Relaxed structures from a DFT study of Sb substituting for Si at the coincidence interface of tetragonal MoSi2(110) with two sheets of graphene

They can include metastable forms and reference structures, such as a clean host or a free molecule. Learned potentials proposed many of the starting structures, and made any amorphous part.

A periodic cell (Mo27SbSi53), relaxed in r2SCAN+rVV10:
81
Lattice="9.5909 0 0 0 9.5909 0 4.7955 4.7955 11.7096" pbc="T T T"
Mo 3.198 0.002 0.002
Mo 6.389 0.001 0.002
Mo 9.589 3.201 0.002
Mo 9.589 6.393 0.002
Si 1.665 1.668 1.245
Si 7.922 1.668 1.245
Si 1.665 7.926 1.246
Si 7.922 7.926 1.245
Si 4.794 1.603 1.286
Si 1.599 4.797 1.286
Si 4.794 4.797 1.285
Si 7.988 4.797 1.286
Si 4.794 7.991 1.286
Si 3.208 3.211 2.626
Si 6.38 3.211 2.625
Si 9.589 3.217 2.625
Si 3.208 6.383 2.626
Si 6.38 6.383 2.626
Si 9.59 6.377 2.625
Si 3.214 9.593 2.625
Si 6.373 9.592 2.625
Sb 9.589 9.592 2.583
Mo 1.625 1.629 3.932
Mo 4.794 1.603 3.907
Mo 7.962 1.629 3.932
Mo 1.6 4.797 3.907
Mo 4.794 4.797 3.909
Mo 7.987 4.797 3.907
Mo 1.626 7.965 3.932
Mo 4.794 7.99 3.907
Mo 7.962 7.965 3.932
Si 3.205 3.208 5.205
Si 6.383 3.208 5.205
Si 9.589 3.207 5.201
Si 3.204 6.386 5.205
Si 6.383 6.386 5.205
Si 9.589 6.387 5.201
Si 3.204 9.593 5.201
Si 6.384 9.592 5.201
Si 9.589 9.592 5.273
Si 4.794 4.797 6.529
Si 7.989 4.797 6.526
Si 11.189 4.797 6.527
Si 4.794 7.992 6.527
Si 7.982 7.984 6.531
Si 11.197 7.984 6.531
Si 4.794 11.192 6.526
Si 7.981 11.2 6.531
Si 11.197 11.2 6.531
Mo 6.392 3.199 7.811
Mo 9.589 3.2 7.811
Mo 12.787 3.199 7.811
Mo 6.392 6.395 7.811
Mo 9.589 6.393 7.811
Mo 12.787 6.395 7.811
Mo 6.39 9.592 7.811
Mo 9.589 9.592 7.811
Mo 12.788 9.593 7.811
Si 4.794 4.797 9.085
Si 7.993 4.797 9.094
Si 11.186 4.797 9.094
Si 4.794 7.996 9.094
Si 7.99 7.994 9.092
Si 11.188 7.994 9.092
Si 4.794 11.189 9.094
Si 7.99 11.191 9.092
Si 11.188 11.192 9.092
Si 6.392 6.395 10.411
Si 9.59 6.397 10.418
Si 12.787 6.395 10.41
Si 6.394 9.592 10.418
Si 9.589 9.592 10.409
Si 12.785 9.593 10.418
Si 6.392 12.79 10.41
Si 9.589 12.788 10.418
Si 12.787 12.79 10.41
Mo 4.794 4.797 11.651
Mo 8 8.003 11.702
Mo 11.179 8.003 11.702
Mo 8 11.182 11.702
Mo 11.178 11.182 11.702

A periodic cell (C52Mo24SbSi47), relaxed in r2SCAN+rVV10 with the first 38 atoms held:
124
Lattice="9.0194 0 0 4.4882 7.8234 0 0.1431 -0.2157 21.3268" pbc="T T T"
C 0.229 -0.022 15.705
C 7.858 0.377 15.692
C 2.656 0.578 15.69
C 1.267 0.98 15.689
C 5.082 1.182 15.696
C 3.694 1.58 15.695
C 7.508 1.781 15.691
C 6.119 2.185 15.692
C 9.935 2.381 15.688
C 8.547 2.784 15.687
C 3.344 2.985 15.715
C 10.973 3.387 15.701
C 5.771 3.59 15.687
C 4.384 3.991 15.701
C 8.198 4.189 15.678
C 6.811 4.592 15.677
C 10.623 4.79 15.678
C 9.237 5.19 15.684
C 4.03 5.392 15.701
C 11.661 5.792 15.689
C 6.461 5.994 15.694
C 5.07 6.396 15.718
C 8.884 6.595 15.711
C 7.495 6.999 15.694
C 11.312 7.197 15.695
C 9.923 7.601 15.713
Si 2.821 0.325 19.046
Si 11.767 5.507 19.044
Si 7.336 0.313 19.058
Si 5.017 1.593 19.059
Si 9.534 1.587 19.059
Mo 2.789 2.919 19.106
Mo 7.305 2.905 19.115
Si 5.071 4.234 19.056
Si 9.578 4.234 19.067
Si 7.263 5.503 19.064
Mo 5.035 6.819 19.105
Mo 9.533 6.828 19.109
Si 2.658 0.526 2.217
Si 7.169 0.527 2.22
Si 4.899 1.824 2.222
Si 9.407 1.823 2.222
Mo 2.645 3.131 2.216
Mo 7.155 3.13 2.218
Si 4.904 4.438 2.22
Si 9.412 4.437 2.222
Si 7.142 5.734 2.223
Si 11.651 5.734 2.221
Mo 4.89 7.042 2.216
Mo 9.399 7.043 2.216
Mo 3.778 1.175 4.464
Mo 8.288 1.179 4.468
Si 1.522 2.483 4.477
Si 6.044 2.488 4.49
Si 3.765 3.781 4.466
Si 8.272 3.779 4.481
Mo 6.025 5.086 4.469
Mo 10.529 5.086 4.469
Si 3.77 6.395 4.471
Si 8.277 6.392 4.478
Si 6.008 7.691 4.47
Si 10.52 7.692 4.466
Si 2.658 0.529 6.739
Si 7.179 0.528 6.746
Si 4.882 1.816 6.712
Mo 2.644 3.131 6.696
Mo 7.148 3.129 6.733
Si 4.906 4.451 6.745
Si 11.641 5.732 6.722
Mo 4.891 7.047 6.689
Mo 9.397 7.044 6.698
Si 9.391 1.826 6.768
Si 9.418 4.445 6.771
Si 7.132 5.721 6.769
Mo 8.297 1.104 8.915
Mo 3.795 1.18 8.885
Si 5.969 2.439 8.903
Mo 5.943 5.133 8.915
Mo 10.562 5.108 8.902
Si 12.774 6.396 8.928
Si 1.625 2.46 8.959
Si 3.741 3.793 8.954
Si 8.304 6.494 8.957
Si 5.98 7.674 8.969
Si 10.521 7.672 8.961
Sb 8.233 3.77 9.547
C 4.04 0.014 12.43
C 2.652 0.417 12.427
C 6.467 0.614 12.438
C 5.079 1.016 12.436
C 8.895 1.218 12.425
C 2.304 1.822 12.438
C 9.936 2.222 12.448
C 4.729 2.42 12.441
C 3.343 2.823 12.44
C 5.768 3.421 12.447
C 2.992 4.226 12.433
C 10.623 4.626 12.441
C 5.417 4.828 12.408
C 4.028 5.231 12.419
C 6.456 5.835 12.422
C 10.27 6.032 12.429
C 8.88 6.433 12.443
C 12.696 6.634 12.425
C 11.307 7.035 12.429
C 6.103 7.238 12.425
C 4.714 7.637 12.424
C 7.502 1.618 12.451
C 7.152 3.019 12.486
C 9.587 3.623 12.474
C 8.194 4.025 12.476
C 7.843 5.434 12.46
Mo 3.92 0.96 21.306
Mo 8.432 0.955 21.308
Si 1.678 2.271 21.271
Si 6.189 2.269 21.273
Si 3.899 3.557 21.271
Si 8.409 3.556 21.275
Mo 6.165 4.869 21.309
Mo 10.675 4.869 21.307
Si 3.922 6.181 21.268
Si 8.431 6.183 21.273
Si 6.143 7.468 21.269
Si 10.652 7.468 21.271

A periodic cell (C52Mo24SbSi47), relaxed in r2SCAN+rVV10 with the first 38 atoms held:
124
Lattice="9.0194 0 0 4.4882 7.8234 0 0.1431 -0.2157 21.3268" pbc="T T T"
C 0.229 -0.022 15.705
C 7.858 0.377 15.692
C 2.656 0.578 15.69
C 1.267 0.98 15.689
C 5.082 1.182 15.696
C 3.694 1.58 15.695
C 7.508 1.781 15.691
C 6.119 2.185 15.692
C 9.935 2.381 15.688
C 8.547 2.784 15.687
C 3.344 2.985 15.715
C 10.973 3.387 15.701
C 5.771 3.59 15.687
C 4.384 3.991 15.701
C 8.198 4.189 15.678
C 6.811 4.592 15.677
C 10.623 4.79 15.678
C 9.237 5.19 15.684
C 4.03 5.392 15.701
C 11.661 5.792 15.689
C 6.461 5.994 15.694
C 5.07 6.396 15.718
C 8.884 6.595 15.711
C 7.495 6.999 15.694
C 11.312 7.197 15.695
C 9.923 7.601 15.713
Si 2.821 0.325 19.046
Si 11.767 5.507 19.044
Si 7.336 0.313 19.058
Si 5.017 1.593 19.059
Si 9.534 1.587 19.059
Mo 2.789 2.919 19.106
Mo 7.305 2.905 19.115
Si 5.071 4.234 19.056
Si 9.578 4.234 19.067
Si 7.263 5.503 19.064
Mo 5.035 6.819 19.105
Mo 9.533 6.828 19.109
Si 2.655 0.526 2.222
Si 7.168 0.526 2.222
Si 4.896 1.824 2.217
Si 9.405 1.822 2.22
Mo 2.644 3.131 2.216
Mo 7.154 3.13 2.217
Si 4.901 4.439 2.223
Si 9.413 4.439 2.222
Si 7.139 5.735 2.221
Si 11.651 5.736 2.222
Mo 4.888 7.042 2.218
Mo 9.397 7.043 2.216
Mo 3.776 1.176 4.464
Mo 8.286 1.173 4.468
Si 1.523 2.484 4.466
Si 6.034 2.484 4.47
Si 3.765 3.783 4.477
Si 8.272 3.78 4.472
Mo 6.017 5.09 4.469
Mo 10.533 5.09 4.47
Si 3.77 6.397 4.48
Si 8.277 6.395 4.467
Si 5.998 7.688 4.49
Si 10.52 7.693 4.477
Si 2.672 0.538 6.712
Si 4.894 1.826 6.739
Si 9.394 1.829 6.745
Mo 2.644 3.134 6.698
Mo 7.15 3.133 6.688
Si 9.42 4.447 6.723
Si 7.134 5.729 6.746
Mo 9.398 7.046 6.699
Mo 4.893 7.052 6.732
Si 7.183 0.53 6.767
Si 4.908 4.458 6.767
Si 11.643 5.734 6.774
Si 1.581 -0.083 8.904
Mo 3.761 1.166 8.886
Mo 8.278 1.267 8.913
Si 8.281 3.795 8.928
Mo 6.084 5.051 8.912
Mo 10.504 5.07 8.905
Si 6.058 2.508 8.965
Si 10.542 2.511 8.96
Si 3.74 3.682 8.958
Si 8.298 6.384 8.959
Si 10.42 7.725 8.957
Sb 12.816 6.425 9.553
C 4.092 0.039 12.433
C 2.704 0.443 12.434
C 6.519 0.639 12.444
C 5.131 1.042 12.438
C 8.95 1.243 12.432
C 7.558 1.645 12.423
C 2.355 1.847 12.436
C 9.987 2.248 12.428
C 4.782 2.445 12.446
C 3.395 2.848 12.45
C 7.208 3.048 12.435
C 5.821 3.447 12.446
C 9.633 3.651 12.421
C 8.245 4.051 12.43
C 10.673 4.654 12.427
C 7.895 5.455 12.428
C 6.506 5.857 12.431
C 10.319 6.06 12.445
C 8.93 6.459 12.438
C 6.154 7.263 12.448
C 3.044 4.25 12.459
C 5.468 4.85 12.454
C 4.08 5.25 12.49
C 12.747 6.659 12.484
C 11.355 7.062 12.476
C 4.77 7.665 12.477
Mo 3.919 0.96 21.306
Mo 8.431 0.956 21.308
Si 1.678 2.271 21.271
Si 6.188 2.269 21.272
Si 3.899 3.558 21.271
Si 8.409 3.556 21.274
Mo 6.165 4.869 21.309
Mo 10.676 4.87 21.307
Si 3.921 6.182 21.27
Si 8.43 6.184 21.273
Si 6.143 7.468 21.269
Si 10.651 7.468 21.271

A periodic cell (C52Mo24SbSi47), relaxed in r2SCAN+rVV10 with the first 38 atoms held:
124
Lattice="9.0194 0 0 4.4882 7.8234 0 0.1431 -0.2157 21.3268" pbc="T T T"
C 0.229 -0.022 15.705
C 7.858 0.377 15.692
C 2.656 0.578 15.69
C 1.267 0.98 15.689
C 5.082 1.182 15.696
C 3.694 1.58 15.695
C 7.508 1.781 15.691
C 6.119 2.185 15.692
C 9.935 2.381 15.688
C 8.547 2.784 15.687
C 3.344 2.985 15.715
C 10.973 3.387 15.701
C 5.771 3.59 15.687
C 4.384 3.991 15.701
C 8.198 4.189 15.678
C 6.811 4.592 15.677
C 10.623 4.79 15.678
C 9.237 5.19 15.684
C 4.03 5.392 15.701
C 11.661 5.792 15.689
C 6.461 5.994 15.694
C 5.07 6.396 15.718
C 8.884 6.595 15.711
C 7.495 6.999 15.694
C 11.312 7.197 15.695
C 9.923 7.601 15.713
Si 2.821 0.325 19.046
Si 11.767 5.507 19.044
Si 7.336 0.313 19.058
Si 5.017 1.593 19.059
Si 9.534 1.587 19.059
Mo 2.789 2.919 19.106
Mo 7.305 2.905 19.115
Si 5.071 4.234 19.056
Si 9.578 4.234 19.067
Si 7.263 5.503 19.064
Mo 5.035 6.819 19.105
Mo 9.533 6.828 19.109
Si 2.659 0.521 2.221
Si 7.172 0.521 2.22
Si 4.898 1.817 2.221
Si 9.41 1.817 2.223
Mo 2.647 3.126 2.216
Mo 7.157 3.125 2.217
Si 4.905 4.434 2.22
Si 9.415 4.433 2.218
Si 7.143 5.73 2.223
Si 11.656 5.731 2.223
Mo 4.892 7.037 2.218
Mo 9.401 7.037 2.216
Mo 3.778 1.166 4.47
Mo 8.293 1.166 4.469
Si 1.526 2.473 4.477
Si 6.039 2.475 4.472
Si 3.768 3.772 4.466
Si 8.276 3.772 4.47
Mo 6.026 5.082 4.468
Mo 10.535 5.08 4.464
Si 3.782 6.392 4.49
Si 8.279 6.387 4.477
Si 6.01 7.682 4.48
Si 10.522 7.685 4.466
Si 7.177 0.528 6.746
Si 4.891 1.81 6.723
Mo 2.647 3.123 6.698
Mo 7.161 3.124 6.689
Si 4.917 4.428 6.745
Si 9.416 4.43 6.739
Si 11.639 5.718 6.712
Mo 4.886 7.028 6.732
Mo 9.402 7.034 6.698
Si 2.668 0.523 6.773
Si 9.403 1.799 6.767
Si 7.128 5.727 6.768
Mo 3.809 1.187 8.905
Mo 8.225 1.205 8.913
Si 6.03 2.464 8.928
Mo 6.034 4.993 8.914
Mo 10.55 5.089 8.885
Si 12.73 6.34 8.904
Si 10.571 2.573 8.957
Si 3.77 3.746 8.959
Si 8.252 3.749 8.966
Si 8.38 6.357 8.957
Si 10.501 7.696 8.957
Sb 5.982 7.659 9.555
C 5.392 -0.094 12.437
C 4.004 0.305 12.444
C 7.816 0.508 12.427
C 6.428 0.91 12.427
C 8.855 1.516 12.447
C 3.65 1.711 12.427
C 6.077 2.314 12.43
C 4.689 2.714 12.424
C 8.502 2.918 12.442
C 7.114 3.317 12.433
C 10.928 3.518 12.446
C 9.54 3.92 12.441
C 4.335 4.117 12.431
C 2.947 4.519 12.437
C 6.764 4.72 12.422
C 5.372 5.122 12.436
C 9.192 5.324 12.437
C 7.804 5.726 12.443
C 11.618 5.923 12.436
C 10.23 6.326 12.435
C 12.657 6.925 12.449
C 1.223 1.115 12.484
C 2.259 2.115 12.455
C 5.021 6.523 12.48
C 7.456 7.126 12.475
C 6.063 7.53 12.481
Mo 3.921 0.957 21.306
Mo 8.433 0.953 21.308
Si 1.68 2.268 21.271
Si 6.189 2.266 21.272
Si 3.9 3.555 21.271
Si 8.41 3.553 21.274
Mo 6.167 4.866 21.309
Mo 10.677 4.867 21.307
Si 3.923 6.179 21.269
Si 8.432 6.181 21.273
Si 6.144 7.465 21.27
Si 10.653 7.465 21.271

A periodic cell (C52Mo24Si48), relaxed in r2SCAN+rVV10 with the first 38 atoms held:
124
Lattice="9.0194 0 0 4.4882 7.8234 0 0.1431 -0.2157 21.3268" pbc="T T T"
C 0.229 -0.022 15.705
C 7.858 0.377 15.692
C 2.656 0.578 15.69
C 1.267 0.98 15.689
C 5.082 1.182 15.696
C 3.694 1.58 15.695
C 7.508 1.781 15.691
C 6.119 2.185 15.692
C 9.935 2.381 15.688
C 8.547 2.784 15.687
C 3.344 2.985 15.715
C 10.973 3.387 15.701
C 5.771 3.59 15.687
C 4.384 3.991 15.701
C 8.198 4.189 15.678
C 6.811 4.592 15.677
C 10.623 4.79 15.678
C 9.237 5.19 15.684
C 4.03 5.392 15.701
C 11.661 5.792 15.689
C 6.461 5.994 15.694
C 5.07 6.396 15.718
C 8.884 6.595 15.711
C 7.495 6.999 15.694
C 11.312 7.197 15.695
C 9.923 7.601 15.713
Si 2.821 0.325 19.046
Si 11.767 5.507 19.044
Si 7.336 0.313 19.058
Si 5.017 1.593 19.059
Si 9.534 1.587 19.059
Mo 2.789 2.919 19.106
Mo 7.305 2.905 19.115
Si 5.071 4.234 19.056
Si 9.578 4.234 19.067
Si 7.263 5.503 19.064
Mo 5.035 6.819 19.105
Mo 9.533 6.828 19.109
Si 2.659 0.524 2.231
Si 7.169 0.523 2.23
Si 4.896 1.82 2.23
Si 9.407 1.819 2.231
Mo 2.645 3.128 2.229
Mo 7.156 3.127 2.23
Si 4.904 4.435 2.231
Si 9.414 4.435 2.231
Si 7.141 5.731 2.231
Si 11.651 5.731 2.231
Mo 4.89 7.039 2.23
Mo 9.399 7.039 2.229
Mo 3.778 1.171 4.488
Mo 8.288 1.171 4.489
Si 1.527 2.479 4.487
Si 6.036 2.479 4.488
Si 3.764 3.775 4.488
Si 8.274 3.775 4.488
Mo 6.023 5.082 4.489
Mo 10.532 5.083 4.488
Si 3.772 6.39 4.488
Si 8.281 6.391 4.488
Si 6.009 7.686 4.488
Si 10.518 7.687 4.488
Mo 2.646 3.127 6.729
Mo 7.155 3.127 6.731
Mo 4.891 7.037 6.733
Mo 9.399 7.04 6.73
Si 2.668 0.528 6.772
Si 7.179 0.529 6.769
Si 4.889 1.814 6.772
Si 9.399 1.812 6.768
Si 4.912 4.439 6.77
Si 9.422 4.44 6.767
Si 7.132 5.725 6.77
Si 11.642 5.727 6.768
Mo 3.778 1.174 8.939
Mo 8.296 1.167 8.935
Mo 6.022 5.077 8.938
Mo 10.527 5.088 8.928
Si 1.548 2.49 8.983
Si 6.062 2.487 9.002
Si 3.741 3.761 8.989
Si 8.253 3.762 8.982
Si 3.793 6.4 8.988
Si 8.297 6.407 8.987
Si 5.991 7.671 9.001
Si 10.498 7.681 8.987
C 7.906 0.473 12.347
C 8.944 1.479 12.348
C 3.74 1.678 12.347
C 5.465 5.088 12.345
C 4.092 0.273 12.355
C 6.517 0.876 12.365
C 1.314 1.075 12.367
C 2.349 2.079 12.368
C 6.168 2.281 12.371
C 4.78 2.681 12.362
C 8.592 2.884 12.373
C 7.205 3.283 12.377
C 11.018 3.482 12.382
C 9.631 3.885 12.379
C 4.426 4.083 12.361
C 3.039 4.483 12.375
C 6.856 4.687 12.355
C 9.282 5.29 12.372
C 7.894 5.693 12.367
C 11.71 5.889 12.371
C 10.321 6.293 12.37
C 5.115 6.493 12.367
C 12.747 6.891 12.366
C 7.542 7.094 12.369
C 6.153 7.496 12.37
C 9.971 7.697 12.369
Mo 3.92 0.958 21.313
Mo 8.432 0.954 21.314
Si 1.679 2.269 21.275
Si 6.189 2.267 21.277
Si 3.899 3.556 21.275
Si 8.409 3.554 21.279
Mo 6.165 4.867 21.316
Mo 10.676 4.868 21.314
Si 3.923 6.18 21.273
Si 8.431 6.182 21.277
Si 6.143 7.466 21.273
Si 10.652 7.466 21.275

A periodic cell (C52Mo24SbSi47), relaxed in r2SCAN+rVV10 with the first 38 atoms held:
124
Lattice="9.0194 0 0 4.4882 7.8234 0 0.1431 -0.2157 21.3268" pbc="T T T"
C 0.229 -0.022 15.705
C 7.858 0.377 15.692
C 2.656 0.578 15.69
C 1.267 0.98 15.689
C 5.082 1.182 15.696
C 3.694 1.58 15.695
C 7.508 1.781 15.691
C 6.119 2.185 15.692
C 9.935 2.381 15.688
C 8.547 2.784 15.687
C 3.344 2.985 15.715
C 10.973 3.387 15.701
C 5.771 3.59 15.687
C 4.384 3.991 15.701
C 8.198 4.189 15.678
C 6.811 4.592 15.677
C 10.623 4.79 15.678
C 9.237 5.19 15.684
C 4.03 5.392 15.701
C 11.661 5.792 15.689
C 6.461 5.994 15.694
C 5.07 6.396 15.718
C 8.884 6.595 15.711
C 7.495 6.999 15.694
C 11.312 7.197 15.695
C 9.923 7.601 15.713
Si 2.821 0.325 19.046
Si 11.767 5.507 19.044
Si 7.336 0.313 19.058
Si 5.017 1.593 19.059
Si 9.534 1.587 19.059
Mo 2.789 2.919 19.106
Mo 7.305 2.905 19.115
Si 5.071 4.234 19.056
Si 9.578 4.234 19.067
Si 7.263 5.503 19.064
Mo 5.035 6.819 19.105
Mo 9.533 6.828 19.109
Si 2.663 0.521 2.221
Si 7.175 0.52 2.22
Si 4.901 1.817 2.219
Si 9.414 1.817 2.221
Mo 2.65 3.124 2.217
Mo 7.16 3.124 2.216
Si 4.906 4.431 2.223
Si 9.418 4.431 2.222
Si 7.147 5.728 2.218
Si 11.656 5.727 2.22
Mo 4.895 7.036 2.216
Mo 9.404 7.036 2.216
Mo 3.783 1.169 4.467
Mo 8.299 1.169 4.468
Si 1.536 2.475 4.48
Si 6.043 2.474 4.465
Si 3.764 3.766 4.488
Si 8.286 3.772 4.476
Mo 6.03 5.078 4.464
Mo 10.541 5.074 4.468
Si 3.777 6.385 4.466
Si 8.288 6.386 4.469
Si 6.018 7.685 4.476
Si 10.526 7.682 4.47
Si 7.19 0.523 6.719
Si 4.906 1.802 6.74
Mo 2.661 3.124 6.736
Mo 7.166 3.124 6.695
Si 4.928 4.438 6.712
Si 7.151 5.724 6.739
Si 11.651 5.726 6.749
Mo 4.901 7.032 6.699
Mo 9.408 7.029 6.685
Si 2.678 0.529 6.765
Si 9.411 1.81 6.766
Si 9.438 4.43 6.769
Mo 3.873 1.112 8.903
Mo 8.271 1.153 8.895
Si 6.07 2.459 8.95
Si 3.85 3.809 8.902
Mo 6.013 5.071 8.891
Mo 10.537 5.156 8.916
Si 10.552 7.683 8.918
Si 8.184 3.797 8.967
Si 8.32 6.396 8.965
Si 12.8 6.408 8.974
Si 5.996 7.58 8.959
Sb 1.588 2.486 9.521
C 3.933 0.163 12.432
C 6.361 0.764 12.432
C 4.973 1.167 12.427
C 7.398 1.768 12.447
C 4.623 2.572 12.449
C 7.048 3.172 12.45
C 5.663 3.573 12.435
C 10.514 4.778 12.441
C 5.31 4.978 12.416
C 3.922 5.38 12.435
C 7.737 5.58 12.431
C 6.349 5.983 12.419
C 10.162 6.183 12.426
C 8.773 6.582 12.431
C 12.59 6.783 12.438
C 11.2 7.185 12.434
C 5.996 7.387 12.448
C 9.138 -0.037 12.454
C 2.545 0.565 12.467
C 8.786 1.367 12.47
C 2.197 1.971 12.501
C 9.824 2.372 12.501
C 3.237 2.974 12.484
C 9.472 3.775 12.474
C 8.086 4.175 12.451
C 2.886 4.377 12.454
Mo 3.922 0.956 21.306
Mo 8.435 0.952 21.307
Si 1.681 2.268 21.271
Si 6.191 2.266 21.273
Si 3.902 3.554 21.271
Si 8.412 3.553 21.274
Mo 6.168 4.866 21.309
Mo 10.679 4.867 21.307
Si 3.925 6.178 21.269
Si 8.433 6.18 21.272
Si 6.146 7.465 21.269
Si 10.655 7.465 21.27

A periodic cell (C52Mo24SbSi47), relaxed in r2SCAN+rVV10 with the first 38 atoms held:
124
Lattice="9.0194 0 0 4.4882 7.8234 0 0.1431 -0.2157 21.3268" pbc="T T T"
C 0.229 -0.022 15.705
C 7.858 0.377 15.692
C 2.656 0.578 15.69
C 1.267 0.98 15.689
C 5.082 1.182 15.696
C 3.694 1.58 15.695
C 7.508 1.781 15.691
C 6.119 2.185 15.692
C 9.935 2.381 15.688
C 8.547 2.784 15.687
C 3.344 2.985 15.715
C 10.973 3.387 15.701
C 5.771 3.59 15.687
C 4.384 3.991 15.701
C 8.198 4.189 15.678
C 6.811 4.592 15.677
C 10.623 4.79 15.678
C 9.237 5.19 15.684
C 4.03 5.392 15.701
C 11.661 5.792 15.689
C 6.461 5.994 15.694
C 5.07 6.396 15.718
C 8.884 6.595 15.711
C 7.495 6.999 15.694
C 11.312 7.197 15.695
C 9.923 7.601 15.713
Si 2.821 0.325 19.046
Si 11.767 5.507 19.044
Si 7.336 0.313 19.058
Si 5.017 1.593 19.059
Si 9.534 1.587 19.059
Mo 2.789 2.919 19.106
Mo 7.305 2.905 19.115
Si 5.071 4.234 19.056
Si 9.578 4.234 19.067
Si 7.263 5.503 19.064
Mo 5.035 6.819 19.105
Mo 9.533 6.828 19.109
Si 2.663 0.521 2.219
Si 7.171 0.519 2.221
Si 4.901 1.817 2.221
Si 9.41 1.816 2.22
Mo 2.649 3.125 2.216
Mo 7.159 3.124 2.216
Si 4.906 4.432 2.217
Si 9.417 4.434 2.22
Si 7.147 5.73 2.223
Si 11.655 5.73 2.222
Mo 4.893 7.036 2.216
Mo 9.403 7.037 2.217
Mo 3.786 1.164 4.467
Mo 8.289 1.166 4.468
Si 1.531 2.475 4.469
Si 6.038 2.472 4.476
Si 3.769 3.771 4.468
Si 8.281 3.772 4.465
Mo 6.027 5.079 4.464
Mo 10.537 5.083 4.467
Si 3.771 6.386 4.476
Si 8.293 6.391 4.489
Si 6.014 7.684 4.465
Si 10.521 7.682 4.48
Si 2.669 0.526 6.743
Si 9.404 1.81 6.719
Mo 2.654 3.123 6.682
Mo 7.16 3.122 6.696
Si 4.909 4.43 6.737
Si 9.429 4.426 6.744
Si 7.132 5.717 6.714
Mo 4.894 7.032 6.698
Mo 9.4 7.028 6.736
Si 7.182 0.522 6.771
Si 4.895 1.8 6.764
Si 11.642 5.724 6.765
Mo 3.717 1.202 8.905
Mo 8.329 1.192 8.9
Si 1.524 2.463 8.919
Mo 10.547 4.987 8.908
Mo 6.036 5.086 8.889
Si 8.218 6.333 8.907
Si 6.067 2.571 8.953
Si 3.746 3.746 8.96
Si 8.281 3.749 8.964
Si 3.872 6.354 8.963
Si 5.996 7.692 8.959
Sb 10.5 7.658 9.524
C 0.164 -0.03 12.43
C 2.59 0.574 12.436
C 8.832 1.375 12.419
C 2.24 1.979 12.433
C 9.872 2.379 12.419
C 3.28 2.981 12.447
C 5.706 3.581 12.449
C 9.519 3.782 12.426
C 8.13 4.182 12.439
C 2.929 4.383 12.433
C 10.557 4.785 12.435
C 5.354 4.985 12.417
C 3.965 5.387 12.435
C 7.781 5.587 12.439
C 6.393 5.99 12.417
C 6.04 7.394 12.425
C 3.979 0.172 12.469
C 6.405 0.776 12.503
C 5.016 1.177 12.495
C 7.442 1.778 12.461
C 4.667 2.579 12.467
C 7.093 3.181 12.456
C 10.205 6.188 12.482
C 8.817 6.59 12.473
C 12.634 6.79 12.454
C 11.245 7.192 12.495
Mo 3.922 0.957 21.306
Mo 8.433 0.952 21.307
Si 1.68 2.268 21.27
Si 6.19 2.266 21.272
Si 3.901 3.555 21.27
Si 8.411 3.553 21.274
Mo 6.167 4.866 21.308
Mo 10.678 4.867 21.307
Si 3.924 6.178 21.268
Si 8.433 6.181 21.273
Si 6.145 7.465 21.269
Si 10.653 7.465 21.271
